* solution equilibrium [In(C2H8N2)2(H2O)2]^3+ + C2H8N2 <=> [In(C2H8N2)3]^3+ + 2 H2O with water as the solvent, ligand, in any protonation state: ethylenediamine: r²SCAN-D4/SMD//B3LYP-D4 with 12 explicit outer waters (remark: the same calculation in ωB97M-V/SMD missed its lab check; the method's mean absolute error on like measurements is 2.9 log units; a structure keeps a stray imaginary mode) binding constant expressed as log10 K at 25 °C 4.8
* [Au(C3H4N2)(H2O)3]^3+ + C3H4N2 <=> [Au(C3H4N2)2(H2O)2]^3+ + H2O (aqueous), ligand, in any protonation state: pyrazole: ωB97M-V/C-PCM//B3LYP-D4 with no outer waters (remark: the same calculation in ωB97M-V/SMD missed its lab check) binding constant expressed as log10 K at 25 °C 19.8
* the aqueous equilibrium [Cu(H2O)6]²⁺ + C6H8N3O2⁻ ⇌ [Cu(C6H8N3O2)(H2O)4]⁺ + 2 H2O, ligand, in any protonation state: L-histidinate: r²SCAN-D4/SMD//B3LYP-D4 with 12 explicit outer waters (remark: the same calculation in ωB97M-V/SMD missed its lab check; the method's mean absolute error on like measurements is 2.9 log units) binding constant expressed as log10 K at 25 °C 16.3
* [Rh(H2O)6]³⁺ + NO3⁻ ⇌ [Rh(NO3)(H2O)5]²⁺ + H2O in water, ligand, in any protonation state: nitrate: ωB97M-V/SMD//B3LYP-D4 with 12 explicit outer waters plus a DLPNO-CCSD(T) correction found without them (remark: the same calculation in ωB97M-V/SMD missed its lab check; the method's mean absolute error on like measurements is 2.3 log units) binding constant expressed as log10 K at 25 °C 3.2
* aqueous complexation of [Au(C2O4)(H2O)2]⁺ by C2O4²⁻ yielding [Au(C2O4)2]⁻ + 2 H2O, ligand, in any protonation state: oxalate: LC-ωPBE-D3(BJ)/SMD//B3LYP-D4 with no outer waters (remark: the same calculation in ωB97M-V/SMD missed its lab check; the method's mean absolute error on like measurements is 10.4 log units) binding constant expressed as log10 K at 25 °C 28.9
* [Ti(H2O)6]³⁺ + H3SiO4⁻ ⇌ [Ti(H3SiO4)(H2O)5]²⁺ + H2O in water, ligand, in any protonation state: silicate: LC-ωPBE-D3(BJ)/SMD//B3LYP-D4 with no outer waters (remark: the same calculation in ωB97M-V/SMD missed its lab check; the method's mean absolute error on like measurements is 10.4 log units) binding constant expressed as log10 K at 25 °C 23.0
* [Pd(C3H4N2)(H2O)3]²⁺ + C3H4N2 ⇌ [Pd(C3H4N2)2(H2O)2]²⁺ + H2O in water, ligand, in any protonation state: pyrazole: LC-ωPBE-D3(BJ)/SMD//B3LYP-D4 with no outer waters (remark: the same calculation in ωB97M-V/SMD missed its lab check; the method's mean absolute error on like measurements is 10.4 log units) binding constant expressed as log10 K at 25 °C 10.6
* the aqueous equilibrium [Mn(C2H3O2)(H2O)4]⁺ + C2H3O2⁻ ⇌ [Mn(C2H3O2)2(H2O)3] + H2O, ligand, in any protonation state: acetate: r²SCAN-D4/SMD//B3LYP-D4 with no outer waters (remark: the same calculation in ωB97M-V/SMD missed its lab check; the method's mean absolute error on like measurements is 10.1 log units) binding constant expressed as log10 K at 25 °C 6.7
* reaction of [Cd(C2H7NO)(H2O)4]²⁺ with C2H7NO in water to give [Cd(C2H7NO)2(H2O)2]²⁺ and 2 H2O, ligand, in any protonation state: ethanolamine: ωB97M-V/SMD//B3LYP-D4 with 12 explicit outer waters plus a DLPNO-CCSD(T) correction found without them (remark: the same calculation in ωB97M-V/SMD missed its lab check; the method's mean absolute error on like measurements is 2.3 log units) binding constant expressed as log10 K at 25 °C 3.7
* the aqueous equilibrium [Mo(H2O)6]³⁺ + C5H7O2⁻ ⇌ [Mo(C5H7O2)(H2O)4]²⁺ + 2 H2O, ligand, in any protonation state: acetylacetonate: LC-ωPBE-D3(BJ)/SMD//B3LYP-D4 with no outer waters (remark: the same calculation in ωB97M-V/SMD missed its lab check; the method's mean absolute error on like measurements is 10.4 log units) binding constant expressed as log10 K at 25 °C 25.2
* the aqueous equilibrium [RuBr(H2O)5]²⁺ + Br⁻ ⇌ [RuBr2(H2O)4]⁺ + H2O: ωB97M-V/C-PCM//B3LYP-D4 with no outer waters (remark: the same calculation in ωB97M-V/SMD missed its lab check) binding constant expressed as log10 K at 25 °C 12.2
* the aqueous equilibrium [Mn(H2O)6]³⁺ + C2H6O7P2²⁻ ⇌ [Mn(C2H6O7P2)(H2O)4]⁺ + 2 H2O, ligand, in any protonation state: 1-hydroxyethane-1,1-diphosphonate: ωB97M-V/SMD//B3LYP-D4 with no outer waters (remark: this method missed its lab check; the method's mean absolute error on like measurements is 9.3 log units) binding constant expressed as log10 K at 25 °C 29.6, standard Gibbs energy of reaction (Δ_rG°) at 25 °C -168.8 kJ/mol
* [Bi(NH2OH)(H2O)7]^3+ + NH2OH <=> [Bi(NH2OH)2(H2O)6]^3+ + H2O (aqueous), ligand, in any protonation state: hydroxylamine: DLPNO-CCSD(T)/CBS//B3LYP-D4 plus ωB97M-V/SMD solvation with no outer waters (remark: the same calculation in ωB97M-V/SMD missed its lab check; the method's mean absolute error on like measurements is 9.5 log units) binding constant expressed as log10 K at 25 °C 3.0
* reaction [Al(C2H4NO2)(H2O)4]²⁺ + C2H4NO2⁻ ⇌ [Al(C2H4NO2)2(H2O)2]⁺ + 2 H2O in aqueous solution, ligand, in any protonation state: glycinate: PBE0-D3(BJ)/SMD//B3LYP-D4 with no outer waters (remark: the same calculation in ωB97M-V/SMD missed its lab check; the method's mean absolute error on like measurements is 10.0 log units) binding constant expressed as log10 K at 25 °C 18.2
* [Ga(NH2OH)2(H2O)4]^3+ + NH2OH <=> [Ga(NH2OH)3(H2O)3]^3+ + H2O (aqueous), ligand, in any protonation state: hydroxylamine: ωB97M-V/C-PCM//B3LYP-D4 with no outer waters (remark: the same calculation in ωB97M-V/SMD missed its lab check) binding constant expressed as log10 K at 25 °C 6.1
* aqueous complexation reaction [Mo(H2O)6]³⁺ + HPO4²⁻ = [Mo(HPO4)(H2O)5]⁺ + H2O, ligand, in any protonation state: phosphate: PBE0-D3(BJ)/SMD//B3LYP-D4 with 12 explicit outer waters (remark: the same calculation in ωB97M-V/SMD missed its lab check; the method's mean absolute error on like measurements is 3.3 log units) binding constant expressed as log10 K at 25 °C 8.1